amorphous In-Zn oxide (In:Zn = 5:1), In atom (bonded to 5 O; to 6 O without the defect; 2.56 Å from the defect) at an O vacancy (charge +2; the missing O was bonded to 4 In; nearest metals In at 2.4 Å, In at 2.4 Å, In at 2.6 Å, In at 2.7 Å and In at 3.6 Å) by r2SCAN (remark: such values missed their lab check, which had only other elements; a learned potential made the glass; the sign means little, as η is near 1) -> quadrupole coupling C_Q of ¹¹⁵In -208 MHz, field-gradient asymmetry η 0.96
amorphous InGaZnO4 (cooled at 3 K/ps), In atom (bonded to 6 O; 3.06 Å from the defect) at interstitial H (charge +1; as a hydroxyl; nearest metals Ga at 2.4 Å, Zn at 2.5 Å, In at 2.6 Å, In at 3.1 Å and Zn at 3.1 Å) by LAK on r²SCAN geometries (remark: such values missed their lab check, which had only other elements; a learned potential made the glass) -> quadrupole coupling C_Q of ¹¹⁵In -173 MHz
amorphous multicomponent oxide with In, Ga and Zn cations in a mole ratio of 2:3:1, In atom (bonded to 4 O; 3.52 Å from the defect) at interstitial H (charge +1; as a hydroxyl; nearest metals Ga at 2.4 Å, Ga at 2.7 Å, Ga at 2.7 Å, Ga at 3.4 Å and In at 3.5 Å) by LAK on r²SCAN geometries (remark: such values missed their lab check, which had only other elements; a learned potential made the glass) -> quadrupole coupling C_Q of ¹¹⁵In 188 MHz
amorphous multicomponent oxide with In, Ga and Zn cations in a mole ratio of 4:1:1, In atom (bonded to 5 O; to 4 O without the defect; 1.95 Å from the defect) at an O vacancy (charge +2; the missing O was bonded to 2 In and 1 Zn; nearest metals Zn at 1.9 Å, In at 1.9 Å, In at 2.3 Å, In at 3.1 Å and In at 3.2 Å) by HSE06 on r²SCAN geometries (remark: such values missed their lab check, which had only other elements; a learned potential made the glass) -> quadrupole coupling C_Q of ¹¹⁵In -159 MHz
amorphous In-Ga mixed oxide with a molar In-to-Ga ratio of 2:1, In atom (bonded to 6 O; 3.89 Å from the defect) at an O vacancy holding one H (charge +1; as H on metal; the missing O was bonded to 4 In; nearest metals In at 2.2 Å, In at 2.2 Å, In at 2.4 Å, In at 2.6 Å and In at 3.6 Å) by LAK on r²SCAN geometries (remark: such values missed their lab check, which had only other elements; a learned potential made the glass) -> quadrupole coupling C_Q of ¹¹⁵In -115 MHz
amorphous multicomponent oxide with In, Ga and Zn cations in a mole ratio of 10:1:1, In atom (bonded to 6 O at 2.14 to 2.33 Å), defect-free, quenched sample 5 by LAK on r²SCAN geometries (remark: such values missed their lab check, which had only other elements; a learned potential made the glass) -> quadrupole coupling C_Q of ¹¹⁵In -136 MHz
amorphous In-Zn mixed oxide with a molar In-to-Zn ratio of 2:1, In atom (bonded to 5 O at 2.06 to 2.21 Å), defect-free, quenched sample 3 by LAK on r²SCAN geometries (remark: such values missed their lab check, which had only other elements; a learned potential made the glass; the sign means little, as η is near 1) -> quadrupole coupling C_Q of ¹¹⁵In 102 MHz
amorphous In-Zn mixed oxide with a molar In-to-Zn ratio of 1:2, In atom (neighbours O at 2.13, 2.15, 2.17, 2.19 and 2.46 Å; H at 1.84 Å; nearest metal In at 2.98 Å; 1.84 Å from the defect) at an O vacancy holding one H (charge +1; as H on metal; the missing O was bonded to 3 In and 2 Zn; nearest metals Zn at 1.9 Å, In at 2.1 Å, In at 2.5 Å, In at 2.7 Å and Zn at 2.7 Å) by r2SCAN (remark: such values missed their lab check, which had only other elements; a learned potential made the glass) -> quadrupole coupling C_Q of ¹¹⁵In 201 MHz, field-gradient asymmetry η 0.30
amorphous multicomponent oxide with In, Ga and Zn cations in a mole ratio of 2:1:3, In atom (bonded to 6 O at 2.18 to 2.24 Å), defect-free, quenched sample 4 by r²SCAN with semicore states (remark: such values missed their lab check, which had only other elements; a learned potential made the glass; the sign means little, as η is near 1) -> quadrupole coupling C_Q of ¹¹⁵In 143 MHz
amorphous multicomponent oxide with In, Ga and Zn cations in a mole ratio of 5:1:3, In atom (bonded to 5 O and 1 H; to 5 O without the defect; 1.90 Å from the defect) at interstitial H (charge -1; as H on metal; nearest metals In at 1.8 Å, In at 1.9 Å, Zn at 2.7 Å, Zn at 3.4 Å and In at 3.4 Å) by r2SCAN (remark: such values missed their lab check, which had only other elements; a learned potential made the glass; usually not the lowest form at this charge; includes a lasting rearrangement of the glass) -> quadrupole coupling C_Q of ¹¹⁵In -195 MHz, field-gradient asymmetry η 0.38
amorphous multicomponent oxide with In, Ga and Zn cations in a mole ratio of 3:1:1, In atom (bonded to 6 O; to 5 O without the defect; 2.63 Å from the defect) at interstitial H (charge -1; as a hydroxyl; nearest metals In at 2.6 Å, Zn at 2.8 Å, In at 2.8 Å, In at 2.9 Å and In at 3.0 Å) by LAK on r²SCAN geometries (remark: such values missed their lab check, which had only other elements; a learned potential made the glass; it may ionize in a larger cell; metals trap two of the electrons, and in HSE06 such forms are almost never as stable as charge +1; includes a lasting rearrangement of the glass) -> quadrupole coupling C_Q of ¹¹⁵In -247 MHz
amorphous In-Ga mixed oxide with a molar In-to-Ga ratio of 1:1, In atom (bonded to 5 O; 3.91 Å from the defect) at interstitial H (charge +1; as a hydroxyl; nearest metals Ga at 2.3 Å, Ga at 2.4 Å, Ga at 2.7 Å, Ga at 2.8 Å and In at 2.9 Å) by LAK on r²SCAN geometries (remark: such values missed their lab check, which had only other elements; a learned potential made the glass) -> quadrupole coupling C_Q of ¹¹⁵In 130 MHz
amorphous In-Ga oxide (In:Ga = 3:1), In atom (bonded to 6 O; 3.33 Å from the defect) at interstitial H (charge -1; as H on metal; nearest metals In at 1.8 Å, In at 1.9 Å, In at 2.9 Å, In at 3.2 Å and In at 3.3 Å) by HSE06 on r²SCAN geometries (remark: such values missed their lab check, which had only other elements; a learned potential made the glass; usually not the lowest form at this charge) -> quadrupole coupling C_Q of ¹¹⁵In 129 MHz
amorphous multicomponent oxide with In, Ga and Zn cations in a mole ratio of 1:1:2, In atom (bonded to 5 O; 2.96 Å from the defect) at an O vacancy with one H 3.1 Å away (charge -1; as H on metal; the missing O was bonded to 2 Ga and 1 Zn; the metals nearest to the vacant site are In at 1.8 Å, Zn at 2.1 Å, Ga at 2.7 Å, In at 3.0 Å and Ga at 3.1 Å) by LAK on r²SCAN geometries (remark: such values missed their lab check, which had only other elements; a learned potential made the glass; it may ionize in a larger cell; metals trap two of the electrons, and in HSE06 such forms are almost never as stable as charge +1; the sign means little, as η is near 1) -> quadrupole coupling C_Q of ¹¹⁵In -234 MHz
amorphous In-Ga oxide (In:Ga = 1:2), In atom (bonded to 6 O at 2.08 to 2.38 Å), defect-free, quenched sample 8 by LAK on r²SCAN geometries (remark: such values missed their lab check, which had only other elements; a learned potential made the glass) -> quadrupole coupling C_Q of ¹¹⁵In 195 MHz
amorphous In-Zn mixed oxide with a molar In-to-Zn ratio of 1:3, In atom (bonded to 6 O; 2.58 Å from the defect) at interstitial H (charge +1; as a hydroxyl; nearest metals Zn at 2.3 Å, Zn at 2.5 Å, Zn at 2.5 Å, Zn at 2.5 Å and In at 2.6 Å) by LAK on r²SCAN geometries (remark: such values missed their lab check, which had only other elements; a learned potential made the glass) -> quadrupole coupling C_Q of ¹¹⁵In 157 MHz